DFT results

We ran r²SCAN+rVV10 on HgCd3S4 (I-42m) and found that its V/N is 25.2 A^3/atom.

We ran r2SCAN on Hf₃O₈Sn (P1) and found that its theoretical VBM–CBM gap is 4.27 eV.